Calculated properties

[ZrBr(OH)3(H2O)2] (solvent: water), distorted octahedral, singlet
functional: B3LYP-D4/C-PCM with no outer waters
d(Zr–Br): 2.758 Å
length of the shortest Zr–OH bond: 1.977 Å
largest Zr–O(hydroxido) bond distance: 2.001 Å
Zr–OH₂ distance: 2.345 Å